DFT results

Task: estimate the PW6B95-D3(BJ)//ωB97X-D3(BJ) result for the product-side complex on the gas-phase ligand-exchange pathway from GeCl4 + AlH(CH3)2 to GeHCl3 + Al(CH3)2Cl (total electron spin 0) (remark: not checked against measurements).
Answer: enthalpy minus the summed enthalpies of the isolated reactants, all at 298 K -149.0 kJ mol⁻¹

Q: What does ωB97M-V//ωB97X-D3(BJ) give for the product-side complex on the gas-phase ligand-exchange pathway from WCl5 + Si2H6 to WHCl4 + SiH3SiH2Cl (S = 1/2) (remark: not checked against measurements; strong spin-orbit coupling is left out)?
A: The enthalpy minus the summed enthalpies of the isolated reactants, all at 298 K is -30.6 kJ mol⁻¹.

Task: estimate the ωB97M-V//ωB97X-D3(BJ) result for the reactant complex of the gas-phase abstraction WF6 + H → WF5 + HF (doublet) (remark: not checked against measurements; strong spin-orbit coupling is left out).
Answer: enthalpy minus the summed enthalpies of the isolated reactants, all at 298 K 0.8 kJ mol⁻¹

Task: estimate the PW6B95-D3(BJ)//ωB97X-D3(BJ) result for the reactant complex (RC) for Al(CH3)3 + SiCl(OSiH3)3 → Al(CH3)2Cl + Si(CH3)(OSiH3)3 in the gas phase (singlet; second reactant: a molecular model of a chloride; surface modeled: silica) (remark: not checked against measurements).
Answer: enthalpy minus the summed enthalpies of the isolated reactants, all at 298 K -59.2 kJ mol⁻¹

Task: estimate the PW6B95-D3(BJ)//ωB97X-D3(BJ) result for the product-side complex on the gas-phase pathway from HCl + Si(OCH3)(OSiH3)3 to CH3OH + SiCl(OSiH3)3 (singlet; second reactant: a molecular model of a methoxy group; surface modeled: silica) (remark: not checked against measurements).
Answer: enthalpy minus the summed enthalpies of the isolated reactants, all at 298 K -11.2 kJ mol⁻¹

Q: What does PBE0-D3(BJ)//ωB97X-D3(BJ) give for the pre-reactive complex for gas-phase ligand exchange between PtF6 and AlH3 to form PtHF5 and AlH2F (triplet state) (remark: not checked against measurements; strong spin-orbit coupling is left out)?
A: The enthalpy minus the summed enthalpies of the isolated reactants, all at 298 K is -325.1 kJ mol⁻¹.

Q: What does PBE0-D3(BJ)//ωB97X-D3(BJ) give for the product complex of the gas-phase abstraction MoCl5 + CH3 → MoCl4 + CH3Cl (triplet) (remark: not checked against measurements)?
A: The enthalpy minus the summed enthalpies of the isolated reactants, all at 298 K is -204.6 kJ mol⁻¹.

Task: estimate the r2SCAN-D4//ωB97X-D3(BJ) result for the Pt(CH3)2···NH3 precursor complex on the gas-phase oxidative-addition pathway to PtH(CH3)2(NH2) (total electron spin 0) (remark: not checked against measurements).
Answer: enthalpy minus the summed enthalpies of the isolated reactants, all at 298 K -88.9 kJ mol⁻¹

Task: estimate the r2SCAN-D4//ωB97X-D3(BJ) result for the reactant complex for gas-phase abstraction from IrCl(CO)3 by atomic hydrogen to give Ir(CO)3 and HCl (S = 1/2) (remark: not checked against measurements; strong spin-orbit coupling is left out).
Answer: enthalpy minus the summed enthalpies of the isolated reactants, all at 298 K -163.7 kJ mol⁻¹

Task: estimate the ωB97M-V//ωB97X-D3(BJ) result for the product complex (PC) for the abstraction TiI4(g) + CH3(g) → TiI3(g) + CH3I(g) (S = 1/2) (remark: not checked against measurements).
Answer: enthalpy minus the summed enthalpies of the isolated reactants, all at 298 K -103.5 kJ mol⁻¹

Q: What does r2SCAN-D4//ωB97X-D3(BJ) give for an intermediate along the RhCl(CO)2 + SiH4 → Rh(SiH3)(CO)2 + HCl silylation pathway in the gas phase (singlet, whose only reacting bonds are the old Rh-Cl and the new Rh-Si, off the path) (remark: not checked against measurements)?
A: The enthalpy minus the summed enthalpies of the isolated reactants, all at 298 K is -78.7 kJ mol⁻¹.

Q: What does PW6B95-D3(BJ)//ωB97X-D3(BJ) give for the reactant complex of the gas-phase ligand exchange SiH2I2 + Al(C2H5)3 → SiHI2CH2CH3 + AlH(C2H5)2 (singlet) (remark: not checked against measurements)?
A: The enthalpy minus the summed enthalpies of the isolated reactants, all at 298 K is -37.0 kJ mol⁻¹.